compound & space group & method & ΔE$_{f}$ [eV/atom] \\
\hline
monoclinic Mn$_{2}$I$_{3}$Cl & C2, No. 5 & r2SCAN+U+rVV10 & -0.96 \\
tetragonal Ga$_{2}$TeSe$_{2}$ & I4$_{1}$md, No. 109 & HSEsol & -0.61 \\